With r2SCAN, we obtain for Ni₅AlAs (P4/mmm) an E_form of -0.37 eV atom⁻¹. With r2SCAN, we obtain for Y₂ScRh (Imm2) a bulk elastic modulus of 62 GPa. Calculations on HfRh₄Zn₃ (R3̄m) with r2SCAN yield a L* value of 76, an a* coordinate in CIELAB color space of 2, a b* value of 4 and a C* value in CIELAB color space of 4. With r2SCAN+U, we obtain for ZnNiSiO₄ (Cmcm) a maximum sphere-projected spin moment of 1.73 Bohr magnetons and an energy of the most stable non-altermagnetic spin configuration with respect to the most stable altermagnetic one of -3.4 meV per magnetic atom. Calculations on Y₂NiIrGa₄ (Amm2) with r2SCAN yield a bulk elastic modulus of 106 GPa. Experimentally, Th2Fe7 (P63/mmc) has a saturation moment per atom of 1.07 μB (Ce2Ni7 type, 0 K). Calculations on α-Th₂Fe₇ with r2SCAN yield a saturation magnetization of 1.25 T and a spin polarization ratio at the Fermi level of -41 %. With r2SCAN, we obtain for Ca3Mg2Ni7 (R-3m) (remark: metallic, and in good metals electrons carry most of the heat) a K/μ of 2.30, a longitudinal elastic wave velocity (v_l) of 5.21 km/s, a shear wave velocity of 2.74 km/s, a Debye velocity of 3.06 km/s, a Debye temp. of 364 K and a minimum phonon thermal conductivity of 0.95 W/(m·K). Calculations on C₄H₁₄Br₂N₂NiO₆ (P2₁/c) with HSE06 yield a calculated band-gap energy of 5.91 eV.